{"formula": "HfB2", "sg": "P6/mmm", "case": "AlB2-type structure, in tension along [0001], other stresses relaxed", "xc": "DFT (r2SCAN)", "remark": "not checked against measurements", "ε_eng at peak tensile stress [%]": 32.5}